- InP (space group F-43m), Be interstitial at the P-core 30° Shockley partial dislocation, Burgers vector 1/6⟨112⟩, line along ⟨110⟩, glide plane (111), core structure: glide set, with its core atoms paired along the line, one defect per 16.7 Å of line: HSE06 on r²SCAN geometries (remark: the same calculation in r2SCAN missed its lab check in Si) defect–dislocation interaction energy, attraction counted as positive, Fermi energy 0.55 eV above the valence band edge 1.31 eV, defect–dislocation interaction energy, attraction counted as positive, Fermi energy 1.29 eV above the valence band edge 2.79 eV
- GaAs (space group F-43m), As-on-Ga antisite at the As core of a Lomer dislocation, Burgers vector 1/2⟨110⟩, line along ⟨110⟩, glide plane (001), core structure: 5/7 ring, one defect per 16.0 Å of line: r2SCAN (remark: this method missed its lab check in Si; the crystal between the cell's cores is strongly sheared) defect–dislocation interaction energy, attraction counted as positive, Fermi energy 0.24 eV above the valence band edge 0.69 eV, defect–dislocation interaction energy, attraction counted as positive, Fermi energy 0.37 eV above the valence band edge 0.82 eV
- SiC (space group P63mc), V on Si's site at the C core of the Frank partial of vacancy type, 4H polytype, Burgers vector 1/4[0001], line along ⟨11-20⟩, fault plane (0001), lowest core structure found, one defect per 12.3 Å of line: HSE06 on r²SCAN geometries (remark: the same calculation in r2SCAN missed its lab check in Si) defect–dislocation interaction energy, attraction counted as positive, Fermi energy 0.74 eV above the valence band edge 1.51 eV, defect–dislocation interaction energy, attraction counted as positive, Fermi energy 2.27 eV above the valence band edge 2.05 eV
- Si (space group Fd-3m), vacancy-type Frank partial with interstitial O at its core,, Burgers vector 1/3⟨111⟩, line along ⟨110⟩, fault plane (111), core structure: 5/7 ring, with every atom fourfold, one defect per 15.4 Å of line: r2SCAN (remark: this method missed its lab check) defect–dislocation interaction energy, attraction counted as positive, Fermi energy 0.15 eV above the valence band edge 1.42 eV, defect–dislocation interaction energy, attraction counted as positive, Fermi energy 0.54 eV above the valence band edge 1.42 eV